Calculated properties

With r²SCAN+U, we obtain for Li2VO3 (space group Imm2) a net magnetization of 0.00 μB/atom.

Calculations on tetragonal SrGa2Si2 (space group I4/mmm, tetragonal) with r2SCAN yield a net magnetization of 0.00 μB/atom.